Calculated properties

* Ga₅NP₃As in Imm2: MS2 (remark: doubtful: it includes the strain energy of another functional's geometry) formation enthalpy -0.30 eV atom⁻¹
* Be2RuH6 in Fm-3m: HSE06 (remark: doubtful: it includes the strain energy of another functional's geometry) formation enthalpy 0.07 eV atom⁻¹
* Nb₄InSiC₂ in P6̄m2: WC (remark: doubtful: it includes the strain energy of another functional's geometry) formation enthalpy -0.58 eV atom⁻¹
* HfPtO₄ in I4₁md: HSE06 (remark: doubtful: it includes the strain energy of another functional's geometry) formation enthalpy -2.08 eV atom⁻¹
* Mg4TeSe3 in P63mc: WC (remark: doubtful: it includes the strain energy of another functional's geometry) formation enthalpy -1.13 eV atom⁻¹
* Cd₃HgZn₂S₆ in P3m1: LDA formation enthalpy -0.67 eV atom⁻¹
* SnPb₃O₄ in I4mm: r2SCAN formation enthalpy -1.30 eV atom⁻¹
* CaHfPt₂Al in I4̄m2: mBEEF formation enthalpy -1.09 eV atom⁻¹
* IrPd₂NiGe₂ in P4̄m2: r2SCAN formation enthalpy -0.40 eV atom⁻¹
* Rb₂K₂AuICl₂ in P2/m: PBEsol formation enthalpy -1.39 eV atom⁻¹
* W₂Se₅O in I4/mmm: HSE06 formation enthalpy -0.01 eV atom⁻¹
* Na2H2SSe in Pm: PBEsol formation enthalpy -0.64 eV atom⁻¹
* InAlPSb in P2₁/m: HSE06 formation enthalpy -0.13 eV atom⁻¹
* Au2AgPdIn2 in P-4m2: r2SCAN+rVV10 formation enthalpy -0.14 eV atom⁻¹
* Sb₂SnSe₅ in P1: rVV10 formation enthalpy -0.15 eV atom⁻¹
* KNa₂POS₃ in Cm: LDA formation enthalpy -1.39 eV atom⁻¹
* AlGa₃SiO₈ in Cm: MACE-MPA-0 (machine-learned potential) formation enthalpy -2.40 eV atom⁻¹
* MgTlO₆Br in P312: PBEsol formation enthalpy -0.59 eV atom⁻¹
* Cu₂AgAl₃ in P4/mmm: r2SCAN+rVV10 formation enthalpy -0.10 eV atom⁻¹
* Ag5Cu in P4/mmm: HSE06 formation enthalpy 0.03 eV atom⁻¹
* AuPdSb in P2₁3: PBEsol formation enthalpy -0.18 eV atom⁻¹
* CaMgAu₂ in P4/mmm: LDA formation enthalpy -0.71 eV atom⁻¹
* Rb₂PdTeSe in Imm2: r2SCAN formation enthalpy -0.99 eV atom⁻¹
* cadmium germanium nitride in R3̄m: PBEsol formation enthalpy 0.73 eV atom⁻¹